DFT-PBEsol predicts that C on B's site in zinc-blende BP [F-43m] (neutral, 1 unpaired electron) (remark: from a small supercell, whose images affect the defect strongly; sensitive to a small gap between the defect's levels) has a stretching force constant between C and P (the 4 nearest P) of 5.7 eV/Å².
PBE0-D3(BJ)//ωB97X-D3(BJ) gives the gas-phase dissociative electron attachment e⁻ + AlMe2(NHtBu) → AlMe(NHtBu)⁻ + CH3 (remark: not checked against measurements) a thermochemical threshold energy at 0 K of 2.51 eV.
PBE0-D3(BJ)//ωB97X-D3(BJ) gives the gas-phase dissociative electron attachment e⁻ + InH2(OiPr) → InH2⁻ + OiPr (remark: not checked against measurements) a thermochemical threshold energy at 0 K of 1.89 eV.
r2SCAN + Boltzmann transport predicts that orthorhombic RuSb [No. 62] (remark: this method missed its lab check; the mean free path is too short for Boltzmann transport to be reliable) has an electron mean free path at 295 K, as ρλ over the phonon-limited resistivity (along a) of 1.55 nm, an electron mean free path at 295 K, as ρλ over the phonon-limited resistivity (along b) of 2.60 nm, an electron mean free path at 295 K, as ρλ over the phonon-limited resistivity (along c) of 1.98 nm, a current-weighted electron mean free path at 295 K (along a) of 1.95 nm, a current-weighted electron mean free path at 295 K (along b) of 3.05 nm and a current-weighted electron mean free path at 295 K (along c) of 2.28 nm.